{"compound": "gas-phase DEA pathway from WF2(OH) to the fragment anion OH⁻ and its neutral counterpart WF2", "method": "ωB97M-V//ωB97X-D3(BJ)", "remark": "not checked against measurements; a ground state's spin is unsure", "thermodynamic threshold (T = 0 K) [eV]": 2.46}
{"compound": "monoclinic gallium sesquioxide", "system": "Pd interstitial (Pd_i), minimum-energy geometry along the jump path", "method": "hybrid DFT (HSE06)", "remark": "a rival form or path lies close; not checked against measurements", "lowest diagonal component of the elastic dipole tensor in its principal axes, for charge state +2 and a Fermi level at the valence band edge (positive if it swells the crystal) [eV]": 8.9, "elastic dipole tensor, middle principal component, q = +2, EF at VBM, positive if the defect expands the lattice [eV]": 18.8, "largest principal elastic dipole component, q = +2, Fermi level referenced to and set at the VBM (positive sign for lattice dilation) [eV]": 28.5}
{"compound": "AlN(0001), with NH2 on three in four of the top Al atoms and NH3 on the rest", "system": "surface N atom (bonded to 2 H and Al, and to Hf of the adsorbate; donating 2 H bonds to N; 0.1 Å below the adsorbate-free surface's top heavy atom; one of 3 alike) beside intact adsorbed HfCl4, coverage 1.00 per nm²", "method": "r2SCAN+rVV10", "remark": "the slab has an unscreened polarization field", "N–H bond length [Å]": 1.02, "N–Al bond length [Å]": 1.88, "nitrogen–hafnium bond distance to the adsorbate [Å]": 2.33, "closest H···N contact among donated hydrogen bonds [Å]": 2.33}
{"compound": "Si(100)-(2×1):OH,H with one OH and one H per dimer and the OH groups aligned along one side of the row", "system": "reaction O-H* + Hf(NEtMe)4 → O-Hf(NEtMe)3* + HNEtMe (first ligand exchange), cell cross-section 1.18 nm² parallel to the surface", "method": "RPBE//r2SCAN+rVV10", "remark": "not checked against measurements", "net reaction energy including product desorption, from separated reactants to separated products [eV]": -0.80, "reaction energy ΔE, separated reactants → separated products, at the most favorable site found [eV]": -0.81, "energy of reaction from isolated reactants to adsorbed products, before any product desorbs [eV]": -0.09, "product desorption energy [eV]": -0.71}
{"compound": "the reaction Mo(PhMe)2* → Mo(cyclo[C(CH2)CHCHCHCHCH])(PhMe)* + H* on Mo(110)", "method": "RPBE//rev-vdW-DF2", "activation energy from the adsorbed reactant [eV]": 0.47, "ETS relative to the gas-phase reactant [eV]": 0.51}
{"compound": "gas-phase negative ion formation via e⁻ + MoF5(NCO) → MoF4(NCO)⁻ + F", "method": "r2SCAN-D4//ωB97X-D3(BJ)", "remark": "not checked against measurements", "thermodynamic threshold (T = 0 K) [eV]": 0.87}
{"compound": "RuF3(H2O)3⁻ (aq)", "system": "six-coordinate octahedral, total spin 0", "method": "ωB97M-V/SMD//B3LYP-D4 with no outer waters", "E(HOMO) [eV]": -7.011, "energy of the lowest unoccupied molecular orbital (which may be diffuse) [eV]": 0.745, "implicit solvation energy [kJ/mol]": -390.9, "dipole moment in the center-of-mass frame [D]": 12.20}
{"compound": "amorphous InGaZnO4 quenched at 270 K/ps", "system": "Zn atom (bonded to 4 O; 1.94 Å from the defect) at an O vacancy (charge +2; the missing O was bonded to 2 In and 2 Zn; nearest metals Zn at 1.6 Å, Zn at 1.9 Å, In at 2.5 Å, In at 2.6 Å and Ga at 3.0 Å)", "method": "LAK on r2SCAN geometries", "remark": "such values missed their lab check; a learned potential made the glass; includes a lasting rearrangement of the glass", "QCC C_Q for Zn-67 [MHz]": 21.1}
{"compound": "TiO2 in the rutile structure with Ti partially replaced by Er and Ta (1 and 1, respectively, in 8 formula units)", "system": "lowest-energy ordering found, stress-free Cm structure, ideal rutile setting with a ≤ b, clamped single-domain response at 0 K", "method": "DFT-PBEsol", "remark": "the same calculation in r2SCAN+rVV10 missed its lab check; the cell is polar, so this may be a frozen ferroelectric's response; undoped rutile TiO2 comes out much too soft", "large-signal εr (E ∥ b, ±1 MV/cm)": 132, "induced polarization along b at 1 MV/cm (stiffer sense) [μC/cm2]": 10.88, "dielectric energy density at 1 MV/cm applied in the less easily polarised sense of the b axis [J/cm³]": 4.49, "b-axis polarisation at 1 MV/cm relative to zero field (softer sense) [μC/cm2]": 12.39, "dielectric energy density at 1 MV/cm applied in the more easily polarised sense of the b axis [J/cm³]": 5.02}
{"compound": "hydroxylated monoclinic ZrO2(-111), with 4.5 bridging OH per nm²", "system": "reaction O-H* + HfCl4 → O-HfCl3* + HCl at a full inhibitor layer of aniline (bound by aniline + OH* → C6H6N* + H2O; 2.3 per nm²), 1.33 nm² cell", "method": "ωB97M-V//r2SCAN+rVV10", "remark": "not checked against measurements; an unconfirmed saddle", "transition-state level, with the zero of energy at the separated reactants [eV]": -2.08, "ΔE‡ shift of the TS level by the inhibitor (inhibited − uninhibited, best site on each) [eV]": 0.33}
{"compound": "a-TiO2 with a surface OH coverage of 4.1 per nm²", "system": "reaction O-H* + Ru(EtCp)2 → O-Ru(EtCp)* + EtCpH (Ru(EtCp)2 = bis(ethylcyclopentadienyl)ruthenium) at a full inhibitor layer of bis(dimethylamino)dimethylsilane (bound by SiMe2(NMe2)2 + H* → SiC4H12N* + C2H7N; 2.0 per nm²), surface cell area 1.46 nm², p = 10 Pa", "method": "transition-state theory on r2SCAN+rVV10", "remark": "not checked against measurements; no saddle was found; one patch of a glass that a learned potential made; the products lie above the transition state; with estimated vibrations", "log10 of the reaction probability per impingement at T = 250 °C": -18.8}
{"compound": "Ca/Ta co-substituted anatase TiO2 with 1 Ca and 2 Ta on the Ti sublattice per 16 f.u.", "system": "energetically most favorable arrangement found, stress-free cell (P1), referred to ideal anatase axes with a ≤ b, mechanically clamped single-domain response at 0 K", "method": "DFT (LDA)", "remark": "the same calculation in r2SCAN+rVV10 missed its lab check; the cell is polar, so this may be a frozen ferroelectric's response", "large-signal εr (E ∥ a, ±1 MV/cm)": 68.2, "induced polarization along the a axis at 1 MV/cm for the stiffer field polarity [μC/cm2]": 5.16, "energy-storage density W at E = 1 MV/cm (E ∥ a, stiffer sense) [J/cm³]": 2.40, "field-induced polarization along a at 1 MV/cm (softer sense) [μC/cm2]": 6.75, "energy storage density at 1 MV/cm along the a axis, in the softer sense [J/cm³]": 2.81}
{"compound": "Pbca ZrO2 with 3.12% Si cation-site substitution and 3.12% uncompensated O-site vacancies", "system": "σ = 0, single SQS configuration, Zr31SiO62", "method": "DFT-PBEsol", "remark": "not checked against measurements", "energy above the polar orthorhombic phase (Pca2_1) [meV per formula unit]": -13.9}
{"compound": "wurtzite ZnO alloyed with Cd at 25% of the cation sites", "system": "(0001) thin film under -1% biaxial strain, one quasirandom Zn36Cd12O48 supercell, monodomain state", "method": "DFT (LDA)", "remark": "not checked against measurements; the gap is narrow, which makes responses unsure", "elastic modulus C11 [GPa]": 195, "elastic modulus C12 [GPa]": 133, "elastic modulus C13 [GPa]": 123, "elastic modulus C33 [GPa]": 220, "elastic modulus C44 [GPa]": 29}
{"compound": "breakdown of Al(C2H5)3 already adsorbed on Al-terminated θ-CuAl2(001) into co-products Al(C2H5)2* and C2H5*", "method": "harmonic transition-state theory on optB88-vdW//rev-vdW-DF2", "remark": "the same calculation in rev-vdW-DF2 missed its lab check on barriers; the saddle has no imaginary mode on a rigid slab", "log10 k_fwd (s⁻¹) at 200 °C": 9.1, "log10 k_fwd (s⁻¹) at 300 °C": 9.5, "log10 k_fwd (s⁻¹) at 400 °C": 9.8, "base-10 logarithm of the per-site reverse rate constant in s⁻¹ at 300 °C and unit coverages": 8.5, "log10 of the reaction probability per incident gas molecule at 300 °C": 0.0}
{"compound": "organosilica glass (SiCOH) with Si:CH3 = 3:1 (model composition Si30C10O55H30)", "system": "one Ne atom, at rest in the deepest energy well of a single cell, centered 3.03 Å from the closest atom of the undisturbed matrix, with a closest contact of 3.04 Å between Ne and O", "method": "r2SCAN+rVV10", "remark": "the glass is a bond-switching model", "maximum guest harmonic frequency in the frozen-host approximation [cm-1]": 60, "2nd highest harmonic frequency from the guest-only partial Hessian [cm-1]": 50}
{"compound": "fluorinated (110) face of rutile-phase SnO2 carrying 4.7 terminal and 4.7 bridging fluorine atoms per square nanometer, after exchange of 0.8 oxygen atoms per square nanometer for 2 F apiece", "system": "simulation cell with a 1.29 nm² cross-section parallel to the surface", "method": "r2SCAN+rVV10", "remark": "a rebuilt layer, which a real surface needn't reach; sensitive to the slab's thickness", "broken backbonds per supercell": 3}
{"compound": "PtAl", "space_group": "P213", "system": "freestanding [111]-oriented nanowire, 0.59 nm in diameter,, 16-atom Al8Pt8 repeat unit", "method": "PBEsol on rescaled r2SCAN geometries", "remark": "this method missed its lab check on elements' work functions; partly reconstructed from the ideal cut", "work function [eV]": 4.47}
{"compound": "SiCl2CH3* → SiClCH3* + Cl* on Ir(111)", "method": "harmonic transition-state theory on r2SCAN+rVV10//rev-vdW-DF2", "remark": "the same calculation in rev-vdW-DF2 missed its lab check on barriers", "log10 k_fwd (s⁻¹) at 200 °C": 9.7, "log10 k_fwd (s⁻¹) at 300 °C": 10.2, "log10 k_fwd (s⁻¹) at 400 °C": 10.5, "base-10 logarithm of the per-site reverse rate constant in s⁻¹ at 300 °C and unit coverages": 5.2}
{"compound": "h-boron nitride", "system": "W interstitial (W_i)", "method": "hybrid DFT (HSE06)", "remark": "a lower state may be missing; a charge may not be stable; this method missed its lab check", "maximum stable charge state, q_max [e]": 3}
{"compound": "CH3C(O)N on the (111) surface of nickel", "method": "RPBE//rev-vdW-DF2", "remark": "the same calculation in rev-vdW-DF2 missed its lab check", "E_f (vs. CH4(g), NH3(g), H2O(g), H2(g)) [eV]": 3.20}
{"compound": "δ-AuSn", "space_group": "P63/mmc", "method": "r2SCAN + Boltzmann transport with electron-phonon scattering", "remark": "this method missed its lab check on Hall coefficients for a constant mean free path", "low-field Hall coefficient R0 for H ∥ a at T = 295 K [×10⁻¹⁰ m³/C]": -1.55, "low-field ordinary Hall coefficient RH at 295 K for B ∥ c [×10⁻¹⁰ m³/C]": -1.77, "directionally averaged low-field Hall coefficient R0 at T = 295 K [×10⁻¹⁰ m³/C]": -1.62, "Hall mobility μH limited by electron-phonon scattering (T = 295 K, from orientationally averaged quantities) [cm²/Vs]": 14}
{"compound": "gas-phase reaction CH3NCHC(CH2)OH → CH3NCHCCH + H2O", "method": "RPBE//PBE0-D3(BJ)", "remark": "the same calculation in ωB97M-V missed its lab check on main-group barriers", "enthalpy of activation at 298 K for a single step [kJ/mol]": 323.5}
{"compound": "a free-standing (001) film of 4 cation layers cut from polar orthorhombic (Pca21) Hf0.5Zr0.5O2", "system": "polar axis c, Hf and Zr in alternate planes, with 2 × (O replaced by 2 F) on each face per 26 Å² cell, faces named by its polarization as cut", "method": "r2SCAN+rVV10", "remark": "not checked against measurements; the film left that phase as it relaxed, and what it became depends on the search", "⟨dM–F⟩ for μ_2-F at the positive polar surface [Å]": 2.11, "mean net Bader charge of F coordinated to 2 metal atoms at the positive polar face [e]": -0.75, "⟨dM–O⟩ for μ_3-O at the positive polar surface [Å]": 2.07, "mean net Bader charge of O coordinated to 3 metal atoms at the positive polar face [e]": -1.29}